Calculated properties

Ga4NP2As [#156], P3m1 ordering, 20% unlike pairs by r2SCAN meta-GGA -> lattice parameter a 3.735 Å, lattice parameter c 12.30 Å, density 4.803 g/cm³, mean NN distance 2.218 Å
C6H10BrNO2 [#2] by rVV10 (remark: without LO-TO splitting) -> top zone-centre optical mode 3224 cm^-1
Sr3Hg2P4 [#12] by PET-OMat-S (machine-learned potential) -> ΔHf -0.70 eV/atom
SnGe2 [#180] by SCAN -> cell volume per atom 21.4 Å^3/atom
PbBPO5 [P3121], at 6 GPa by HSE06 hybrid DFT -> relative volume change -5.265 %
Ca3ZnO [Pm-3m], +2% biaxial strain in the (110) plane by DFT (PBEsol) -> density of states N(E) averaged over approximately EF ± 0.2 eV 0.660 states/eV per atom, strain-induced change in total energy 5.508 meV per atom, half-trace of the in-plane stress tensor (compression negative) 2.027 GPa
In5GaSe6 [#8], -1% isotropic strain within the (001) plane by N12-SX -> calculated direct gap Eg,dir 1.528 eV
Nb8Ni3Pd [#12] by r2SCAN meta-GGA -> average nearest-neighbor distance at the 12-coordinate Pd site 2.781 Å
CaZnGe [#194] by HSE06 hybrid DFT -> cell volume per atom 22.0 Å^3/atom
LaCo [#194], -1% isotropic strain within the (0001) plane by DFT (PBEsol) -> orbital moment m_orb of the most strongly magnetic element 0.028 μB, strain-induced change in total energy 1.982 meV per atom, half-trace of the in-plane stress tensor (compression negative) -1.246 GPa
Ti2PtNiSi2 [#160] by PET-OMat-S+D3(BJ) (machine-learned potential) -> bulk modulus K 171 GPa
HfGeO4 [#119] by r2SCAN meta-GGA -> average electron effective mass 0.51 mₑ